Simulation summary

Q: What does r2SCAN meta-GGA give for Ba8Hf8O25 in #47?
A: The hole self-trapping energy is 0.57 eV and the depth of the self-trapped hole's level is 1.46 eV.

Q: What does r²SCAN+rVV10 give for RbSbO3 in #201?
A: The hole self-trapping energy is 1.05 eV and the depth of the self-trapped hole's level is 2.13 eV.

Task: estimate the r²SCAN+rVV10 result for Rb15GaBF4Br9Cl6 in #160.
Answer: hole self-trapping energy 1.76 eV and depth of the self-trapped hole's level 3.37 eV

Q: What does r2SCAN meta-GGA give for aluminum orthotantalate in #109?
A: The hole self-trapping energy is 0.43 eV and the depth of the self-trapped hole's level is 1.95 eV.

Task: estimate the r2SCAN meta-GGA result for Zn2NH2F3 in #31.
Answer: hole self-trapping energy 1.04 eV and depth of the self-trapped hole's level 2.33 eV

Q: What does r2SCAN meta-GGA give for Al8CuLi7O16 in #166?
A: The hole self-trapping energy is 1.11 eV and the depth of the self-trapped hole's level is 2.33 eV.

Task: estimate the r2SCAN meta-GGA result for AlCuCs2Cl5F in #2.
Answer: hole self-trapping energy 1.29 eV and depth of the self-trapped hole's level 2.40 eV

Task: estimate the r2SCAN meta-GGA result for Na4Zr2Si3O12 in R-3c.
Answer: hole self-trapping energy 0.78 eV and depth of the self-trapped hole's level 2.38 eV

Task: estimate the r2SCAN meta-GGA result for VBO4 in #82.
Answer: hole self-trapping energy 0.55 eV and depth of the self-trapped hole's level 1.59 eV

Q: What does r2SCAN meta-GGA give for tribarium diarsenate in #166?
A: The hole self-trapping energy is 0.98 eV, the depth of the self-trapped hole's level is 2.79 eV and the depth of the level of a hole self-trapped on O is 2.79 eV.

Q: What does r2SCAN meta-GGA give for Sn7HfMg7GeF48 in #1?
A: The hole self-trapping energy is 1.72 eV and the depth of the self-trapped hole's level is 3.27 eV.

Task: estimate the r2SCAN meta-GGA result for Fr2Si4O9 in #176.
Answer: hole self-trapping energy 0.58 eV and depth of the self-trapped hole's level 1.93 eV

Task: estimate the r2SCAN meta-GGA result for Be2GeO4 in #148.
Answer: hole self-trapping energy 0.82 eV and depth of the self-trapped hole's level 2.08 eV

Q: What does r²SCAN+rVV10 give for Cs2GeCl4 in #62?
A: The hole self-trapping energy is 1.17 eV and the depth of the self-trapped hole's level is 2.64 eV.

Task: estimate the r2SCAN meta-GGA result for CdCaRb2F6 in #125.
Answer: hole self-trapping energy 0.60 eV and depth of the self-trapped hole's level 1.54 eV

Q: What does r2SCAN meta-GGA give for AgB3O5 in #33?
A: The hole self-trapping energy is 0.55 eV and the depth of the self-trapped hole's level is 1.39 eV.